HSE predicts that Mg on Al's site next to N on O's site in α-Al2O3 (space group R-3c) (charge -1, spin 1/2, about C1 symmetry, nucleus: O with 3 Al at 1.82 to 1.92 Å and 1 Mg at 1.97 Å, 2.88 Å from the atom with the most spin) has a smallest-magnitude principal value of the ¹⁷O hyperfine tensor of -5.11 MHz, a ¹⁷O principal hyperfine coupling constant (middle by magnitude) of -5.13 MHz, a largest-magnitude principal value of the ¹⁷O hyperfine tensor of -15.5 MHz and a core correction A_1c to the ¹⁷O Fermi-contact hyperfine coupling of 2.48 MHz.
ωB97M-V//ωB97X-D3(BJ) predicts that the gas-phase reaction ScBr3 + CH3SH → Sc(CH3S)Br2 + HBr (remark: this method missed its lab check on transition metals' reaction enthalpies) has a H(products) − H(reactants) at 298 K of 73.7 kJ mol⁻¹, a Δ_rG(100 °C, 1 bar) of 76.5 kJ mol⁻¹, a Δ_rG(200 °C, 1 bar) of 77.5 kJ mol⁻¹, a Δ_rG(300 °C, 1 bar) of 78.4 kJ mol⁻¹ and a Δ_rG(400 °C, 1 bar) of 79.2 kJ mol⁻¹.
PBEsol ΔSCF on HSE06 geometries gives an O atom (bonded to 3 Al at 1.74 to 1.85 Å; 2.4 Å from the defect's centre; 3.0 Å into the amorphous Al2O3 from the interface) at an O vacancy (charge 0; 1.9 Å into the amorphous Al2O3 from the interface) in a stack of amorphous HfO2 on amorphous Al2O3 (remark: atoms' shifts narrowly missed their lab check; one small model of the interface) a core-level shift (CLS) of O 1s from its mean binding energy inside the pristine (defect-free) amorphous Al2O3 of -0.04 eV, an initial-state component of the O 1s binding-energy shift, referenced to the average peak position inside the pristine a-Al2O3 of -0.08 eV and a ΔBE(O 1s), final-state component, w.r.t. avg. BE inside defect-free a-Al2O3 of 0.04 eV.
r²SCAN+rVV10 gives AbbA/CaaC/AccA/CbbC-stacked 4-layer GaSe (sites lettered from the bottom, anions in capitals) (remark: not checked against measurements) an areal binding energy per interlayer interface of 15.02 meV/Å², a potential step (top vacuum minus bottom vacuum) of 0.0 mV and an out-of-plane 2D polarization (positive upward) of 0.000 pC/m.
r²SCAN predicts that O_i in a-In-Ga-Zn-O (In:Ga:Zn = 4:1:1) (at a site where it rests at charge 0 as a peroxide ion, with O bonded to In at 2.15 Å, In at 2.37 Å, and O bonded to In at 2.15 Å, In at 2.28 Å, In at 2.38 Å) (remark: a learned potential made the glass; not checked against measurements, and a related check on crystals missed; the RPA puts such levels lower in energy; one site in one model; includes a lasting rearrangement of the glass) has a (2-/0) charge transition level below the CBM of 0.62 eV.
LC-ωPBE predicts that a Si dangling bond (backed by three Si, a centre of the Pb family) near the interface of Si2N2O layer on Si(001) (0.8 Å into the Si from interface 1, total charge 0, reaction: Si• + H2 → Si-H + H) (remark: one path at one site in one model; an end point may not be fully relaxed; the same calculation in HSE06 missed its lab check) has a reaction energy for infinitely separated reactants and products of 1.16 eV.
HSE predicts that an O vacancy with added 2 H near the interface of HfO2 on GaN(0001) (0.8 Å into the amorphous HfO2 from interface 1, the Ga face, (0001), of GaN against HfO2) (remark: one site in one model; includes a wider rearrangement of the stack; a lower structure may be missing; not checked against measurements) has an E_bind(2 H) referenced to free atoms, positive for binding, q = +2 for both initial and final states of 6.01 eV and an E_bind (positive = bound) referenced to 2 H atoms in vacuum, E_F = (E_VBM + E_CBM)/2 of GaN of 6.01 eV.
RPBE//rev-vdW-DF2 gives the reaction NH3* → NH2* + H* on Ir(111) precovered with 1.9 CH2CHCH2 per nm² (1.03 nm² cell) (remark: not checked against measurements) an energy change of the surface reaction, each species adsorbed on its own of 0.37 eV.